Simulation summary

Task: estimate the r2SCAN meta-GGA result for monoclinic ScHfCo (space group C2/m).
Answer: stiffness matrix element C11 147 GPa, stiffness matrix element C12 65.4 GPa, stiffness matrix element C13 69.5 GPa, stiffness matrix element C22 145 GPa, stiffness matrix element C23 84.1 GPa and stiffness matrix element C33 131 GPa

Task: estimate the r2SCAN+U+rVV10 result for monoclinic KTi₂Cl₆ (space group C2/m).
Answer: stiffness matrix element C11 47.4 GPa, stiffness matrix element C12 18.9 GPa, stiffness matrix element C13 16.3 GPa, stiffness matrix element C22 49.4 GPa, stiffness matrix element C23 16.1 GPa and stiffness matrix element C33 23.3 GPa

Task: estimate the r2SCAN meta-GGA result for monoclinic LaNi₂B₂ (space group C2/c).
Answer: stiffness matrix element C46 -15.1 GPa

Q: What does r2SCAN meta-GGA give for cubic Sr₂Pt (space group Fm3̄m)?
A: The stiffness matrix element C11 is 85.5 GPa, the stiffness matrix element C12 is 13.9 GPa and the stiffness matrix element C44 is 7.2 GPa.